First-principles data

Within DFT-LDA, a sheet of Nb2S3Se is found to have a DOS within ~0.2 eV of E_F of 0.806 states/eV per atom.
tetragonal HfAl in P4/mmm was studied in r2SCAN meta-GGA, where its DOS within ~0.2 eV of E_F equals 0.648 states/eV per atom, its Fermi velocity averaged over the Fermi surface equals 5.649 10⁵ m/s, its isotropic shear modulus μ (Hill approximation) equals 70.72 GPa, its Young's modulus (Voigt–Reuss–Hill average) equals 177.2 GPa, its C11 equals 201.2 GPa and its C12 equals 79.36 GPa.